{"compound": "palladium gallium fluoride PdGaF₆", "space_group": "P-1, No. 2", "system": "neutral Ga vacancy, 32-atom host supercell, chemical potentials taken from the elemental phases", "method": "r2SCAN+D3(BJ)", "energy of formation [eV]": 8.15}
{"compound": "RhAuCuZn", "space_group": "F-43m", "system": "neutral Rh vacancy, 32-atom cell, from the pure elements", "method": "DFT-HSE06", "remark": "doubtful: it includes the strain energy of another functional's geometry", "energy of formation [eV]": 0.96}
{"compound": "intermetallic Y₂RuIr₃Ga₄", "space_group": "P-4m2, No. 115", "system": "neutral Ir on the Ga site (site 1 of 3), 30-atom host supercell, chemical potentials taken from the elemental phases", "method": "DFT-r2SCAN", "energy of formation [eV]": 1.71}
{"compound": "yttrium scandium indium nitride Y₂Sc₅InN₈", "space_group": "P4/mmm, No. 123", "system": "neutral Y vacancy (site 2 of 2), 32-atom host supercell, chemical potentials taken from the elemental phases", "method": "DFT (LDA)", "remark": "doubtful: it includes the strain energy of another functional's geometry", "energy of formation [eV]": 9.68}